First-principles data

DFT-PBEsol gives a (100) thin film of NbRh5 (about 8 Å thick, with Ta for the outermost Nb) a mean nearest-neighbour (NN) spacing of 2.608 Å, a thickness t measured between outermost atomic centres of 5.625 Å and a substituent–host nearest-neighbor distance in the film of 2.578 Å. MS2 predicts that KScSeTe in R3m has a CBM effective mass of 0.67 mₑ. HSE12s predicts that the half-Heusler ZrIrAs (110) surface (8.6 Å film) (remark: doubtful: it includes the strain energy of another functional's geometry) has a surface energy of 1.88 J m-2. MACE-MPA-0 (machine-learned potential) predicts that ordered Sc0.4In0.2Al0.4N in Imm2 has a softest optical mode frequency at q = 0 (negative if unstable) of -181.9 cm^-1. DFT-PBEsol gives CoPt4 in R-3m a ΔH_f of -0.03 eV atom⁻¹. DFT-HSE06 gives the (100) surface of Sn4PSe3 in I4/mmm (14.5 Å film) an electronic density of states near the Fermi level (within about 0.2 eV) of 0.261 states/eV per atom. GAM gives Ru2PdNiSi4 in Pm an electronic density of states near the Fermi level (within about 0.4 eV) of 0.333 states/eV per atom. DFT-PBEsol gives the (001) surface of Sr2Au in Pnnm (6.7 Å film) a surface energy of 0.56 J m-2. DFT-r2SCAN gives a neutral vacant zirconium site (next to 8 Rh) in Zr3RuRh2 in P4/mmm (24-atom cell) an electronic density of states near the Fermi level (within about 0.4 eV) of 0.655 states/eV per atom. DFT-r2SCAN predicts that the Au2Sn (101) surface in I4/mmm (10.2 Å film) (remark: doubtful) has a work function Φ of 4.31 eV. DFT-r2SCAN gives CaCuZnAl in R3m a ΔH_f of -0.28 eV atom⁻¹. DFT-PBEsol gives the KPtO6I (11-20) surface in P312 (7.8 Å film) a surface energy of 1.04 J m-2. MGGAC predicts that an oxygen-for-nitrogen substitution (site 1 of 3) in SrMg2CrN4 in Pmn21 (1 in 16) has a theoretical HOMO-LUMO gap of 0.618 eV. DFT-r2SCAN gives a tellurium-for-tungsten substitution in WAs2 in C2/m (1 in 12) a length of lattice vector a of 9.195 Å, a cell length b of 3.482 Å, a unit cell dimension c of 7.648 Å, a ⟨d⟩ from the doped site to its 11 NNs of 3.061 Å and a volumetric strain based on volume per atom of 3.749 %. DFT-PBEsol gives a neutral vacant titanium site (6-fold site) in Ti3InN2 in P63/mmc (48-atom cell) an electronic density of states near the Fermi level (within about 0.4 eV) of 0.494 states/eV per atom. DFT-r2SCAN gives BaCa2Mg in P4mm a ΔH_f of -0.02 eV atom⁻¹. DFT-HSE06 gives the (010) surface of KCaBrI2 in P21/m (9.2 Å film) a theoretical minimum direct band gap of 4.834 eV. SevenNet-l3i5 (machine-learned potential) gives a neutral vacant barium site in BaPtIrGe2 in I-4m2 (25-atom cell, from the pure elements) (remark: doubtful: it relaxed to a cell whose proportions differ from the given one's by over 8%) a formation energy of 2.57 eV. DFT-r2SCAN gives a neutral vacant aluminum site (next to 2 As and 2 Sb) in ordered Ga0.625Al0.375As0.25Sb0.75 in Pm (32-atom cell, from the pure elements) (remark: doubtful) a formation energy of 2.98 eV. DFT-PBEsol gives the (010) surface of Li3SbNi2O6 in C2/m (13.4 Å film) a maximum spin magnetic moment on a single atom of 1.554 Bohr magnetons. DFT-HSE06 gives the ZrPd2Zn2 (100) surface in P4/mbm (11.0 Å film) (remark: doubtful: it includes the strain energy of another functional's geometry) a surface energy of 1.63 J m-2. TM predicts that In7GaAs5Sb3 in R3m has a theoretical HOMO-LUMO gap of 0.000 eV. LDA+U predicts that a free-standing 2D crystal of MnSeF in P3m1 (2 layers) has a total magnetic moment per atom of 1.36 μB/atom. DFT-HSE06 gives a tin-for-indium substitution (next to 3 Ag, 12 Cu and 1 In) in AgCu8In3 in P3m1 (1 in 9) an electronic density of states near the Fermi level (within about 0.4 eV) of 0.230 states/eV per atom.